PET-OMat-S (machine-learned potential) predicts that HfMoSi2C4 (P3m1) (-3% biaxial strain in the (0001) plane) has a mean atomic volume of 11.9 Å3/atom.
DFT (PBEsol) predicts that monoclinic SnSi11 (Cm) (-1.5% equibiaxial strain in (001)) has a length of lattice vector a of 20.00 Å, a b lattice parameter of 3.846 Å, a c-axis length of 6.818 Å, a density of 2.860 g/cc, a ⟨dNN⟩ of 2.348 Å and a min. Sn–1NN distance of 2.490 Å.
hybrid DFT (HSE06) gives tetragonal Ti2SnPb3O9 (P4/mmm) a calculated smallest direct gap of 2.922 eV.
DFT (PBE) predicts that Zn2GeSiN4 (P21) (-1% uniaxial strain along [100]) has a mean atomic volume of 11.1 Å3/atom.
PET-MAD-S 1.6 (machine-learned potential) predicts that trigonal InCdCuO3 (P3m1) has a mean atomic volume of 12.2 Å3/atom.
PW91 predicts that a 2D sheet of VZrHfSe6 (+2% in-plane biaxial strain) has a workfunction of 5.48 eV.
DFT (r2SCAN) gives Be2Ti (Fd-3m) (at 9 GPa) a density of states within about 0.2 eV of the Fermi energy of 0.329 states/eV per atom, a spin polarisation near the Fermi level of 40.55 %, a polycrystalline shear modulus in the Voigt-Reuss-Hill approximation of 132.4 GPa, a Young's modulus E in the Hill approximation of 310.5 GPa, an elastic tensor component C11 of 315.1 GPa and an elastic tensor component C12 of 79.74 GPa.
DFT-LDA predicts that orthorhombic MnZrCaSrO6 (Pmmm) has a magnetic moment of 0.30 μB/atom.